Computed values

We ran GGA-PBEsol on W4NbC5 (Amm2) (remark: without LO-TO splitting) and found that its top zone-centre optical mode is 672 cm^-1.
When AcH6Rh (R-3m) ((0001)-plane biaxial strain: -3%) is calculated with HSE06 hybrid DFT (remark: without LO-TO splitting), the top zone-centre optical mode is 2032 cm^-1.
We ran HSE06 hybrid DFT on Cs2MoOF5 (I4mm) (-3.6% biaxial strain in the (001) plane, other dimensions held) (remark: without LO-TO splitting) and found that its top zone-centre optical mode is 990 cm^-1.
When LaSc5O9 (Cm) (-2.4% uniaxial strain along [010], other dimensions held) is calculated with r2SCAN meta-GGA (remark: without LO-TO splitting), the top zone-centre optical mode is 697 cm^-1.